1. SnCdO2 (Cm, no. 8), 33% unlike-species pairs, Cm ordering: r2SCAN meta-GGA (remark: doubtful: it includes the strain energy of another functional's geometry) energy measured from that of the Cm ordering with an unlike-pair fraction of 100% 103.3 meV per atom